Calculated properties

SO2 adsorbed on Ir(111), with a quarter layer of O in fcc hollows (2×2), coverage 0.98 per nm², intact by vdW-DF2 (remark: a bond of the surface opens) => shortest bond from adsorbate S to surface O 1.58 Å
Pd₅HgSe (P4/mmm, No. 123), geometry optimized at the r²SCAN level by HSE06 + Boltzmann transport with a constant mean free path (remark: the same calculation in r2SCAN missed its lab check) => apparent carrier density from the size of the mean Hall coefficient at 295 K 0.929 ×10²² cm⁻³, Hall mobility at 295 K per nm of mean free path 2.30 cm²/(V s)
amorphous InGaZnO4 (cooled at 270 K/ps), O atom (bonded to 2 Ga and 2 Zn; 3.70 Å from the defect) at an O vacancy holding one H (charge +1; as H on metal; the missing O was bonded to 2 In, 1 Ga and 1 Zn; nearest metals Ga at 1.8 Å, Zn at 2.2 Å, In at 2.6 Å, In at 2.8 Å and Ga at 3.3 Å) by HSE06 on r2SCAN geometries (remark: such values missed their lab check; a learned potential made the glass) => quadrupole coupling C_Q of ¹⁷O 2.78 MHz
gas-phase reaction SnBr4 + NH3 → SnBr3(NH2) + HBr by ωB97M(2)//PBE0-D3(BJ) (remark: not checked against measurements; the saddle lies below the separated products; the barrier from the reactants' complex may be much higher) => activation enthalpy at 298 K (one step, from separated reactants) 74.1 kJ/mol